First-principles data

H2 adsorbed on Mo(110) precovered with 4.5 N(CH3)2 per nm², 1.12 nm² cell by rev-vdW-DF2 (remark: this method missed its lab check on clean surfaces; it may split as it lands; it binds differently on the clean surface) => change in adsorption energy relative to the clean surface (positive = weaker binding) 0.34 eV
CH₃CH₂OH* on Ru(0001) with C5H5 preadsorbed at 1.9 nm⁻², 1.59 nm² cell by optB88-vdW//rev-vdW-DF2 (remark: the same calculation in rev-vdW-DF2 missed its lab check on clean surfaces; the clean surface's cell may differ in width) => change in adsorption energy relative to the clean surface (positive = weaker binding) 0.13 eV
Rh(C2H4)2Cp adsorbed on Rh(111) precovered with 10.2 O per nm², 1.57 nm² cell by r²SCAN+rVV10//rev-vdW-DF2 (remark: the same calculation in rev-vdW-DF2 missed its lab check on clean surfaces; the slab's lower magnetic state isn't used; it binds differently on the clean surface) => change in adsorption energy relative to the clean surface (positive = weaker binding) 0.37 eV
Ir(CH2CHCH2)2 adsorbed on Ir(111) precovered with 3.7 CH3C per nm², 1.61 nm² cell by r²SCAN+rVV10//rev-vdW-DF2 (remark: the same calculation in rev-vdW-DF2 missed its lab check on clean surfaces; the clean surface's cell may differ in width) => change in adsorption energy relative to the clean surface (positive = weaker binding) 0.87 eV
Cu(hfac)2 adsorbed on Al-terminated θ-CuAl2(001) precovered with 1.1 hfac per nm², 1.83 nm² cell, hfac: hexafluoroacetylacetonate by rev-vdW-DF2 (remark: this method missed its lab check on clean surfaces; the surface itself rearranges; the layer rearranges into a higher form than its reference, and a lower one may exist; it may split as it lands) => change in adsorption energy relative to the clean surface (positive = weaker binding) 0.50 eV
H2 adsorbed on Si-terminated CoSi2(111) precovered with 2.0 Co(Cp) per nm², 1.49 nm² cell by rev-vdW-DF2 (remark: this method missed its lab check on clean surfaces; the clean surface's cell may differ in width) => change in adsorption energy relative to the clean surface (positive = weaker binding) -0.05 eV
Mo(cyclo[CCHCHCHCHCH]) adsorbed on Si-terminated tetragonal MoSi2(112) precovered with 9.7 Si per nm², 1.24 nm² cell by r²SCAN+rVV10//rev-vdW-DF2 (remark: the same calculation in rev-vdW-DF2 missed its lab check on clean surfaces; the surface itself rearranges; the layer rearranges into a lower form than its reference; it binds differently on the clean surface) => change in adsorption energy relative to the clean surface (positive = weaker binding) 0.85 eV
Ni(CO)3 adsorbed on Ni/Si-terminated NiSi(111) precovered with 5.2 Si per nm², 1.16 nm² cell by r²SCAN+rVV10//rev-vdW-DF2 (remark: the same calculation in rev-vdW-DF2 missed its lab check on clean surfaces; an adsorbed state may be short-lived) => change in adsorption energy relative to the clean surface (positive = weaker binding) 0.39 eV
Si₃H₈* on Si-terminated C54-TiSi₂(111) precovered by Cl* at 10.3 nm⁻², 1.36 nm² cell by RPBE//rev-vdW-DF2 (remark: the same calculation in rev-vdW-DF2 missed its lab check on clean surfaces; the surface itself rearranges; the layer rearranges into a lower form than its reference; an adsorbed state may be short-lived; it may split as it lands; the layer has a lower arrangement that the search missed; may include a further rebuilding of the surface; it binds differently on the clean surface) => change in adsorption energy relative to the clean surface (positive = weaker binding) -0.24 eV